First-principles data

At the r²SCAN+U level, Li2BaNiO4 in I-42m shows an E_form of -1.74 eV/atom.
According to PBE, YCoC2 in Cc has an E_form of -0.36 eV/atom.
According to PBE, MoOs2Ir in Cmcm has an E_form of -0.20 eV/atom.
According to r2SCAN, FePd2Pt in P4/mmm has an E_form of -0.21 eV/atom.